Calculated properties

Task: estimate the PBEsol result for tetragonal (P42/nmc) Hf0.25Zr0.75O2 with Ba on 6.25% of the cation sites and compensating vacancies on 3.12% of the O sites (stress-free, one quasi-random Zr23Hf7Ba2O62 cell) (remark: the same calculation in r2SCAN+rVV10 missed its lab check; the tetragonal cell is distorted, and is tetragonal only on average; linear only in small fields).
Answer: mean strain-clamped static permittivity, electronic plus ionic 38.4, ε_min^S (static, smallest principal value) 30.8, second-largest principal static permittivity at constant strain 37.4 and greatest principal value of the static relative permittivity tensor at zero strain change 47.1